Task: estimate the transition-state theory on r2SCAN+rVV10 (no better than guessing on published processes) result for the initial uptake of dicarbonyl(cyclopentadienyl)cobalt with no inhibitor on bare Cu(111) versus amorphous SiO2 with 4.1 OH per nm² (precursor at 10 Pa) (remark: this method missed its lab check on sticking probabilities; first steps on ideal surfaces, not a film's selectivity; one patch of a glass that a learned potential made; the limits are for a further step that takes 1 s or no time; the slab has a lower form; this approach missed its lab check on selectivity; uptake on Cu(111) may be too high; uptake on SiO2 may be too low).
Answer: lower bound on the orders of magnitude by which uptake is faster on Cu(111) than on SiO2 at 250 °C 12.7, lower bound on the orders of magnitude by which uptake is faster on Cu(111) than on SiO2 at 350 °C 10.7, upper bound of log_10(r_Cu(111)/r_SiO2), r = uptake rate, at 250 °C 15.4 and upper bound of log_10(r_Cu(111)/r_SiO2), r = uptake rate, at 350 °C 13.6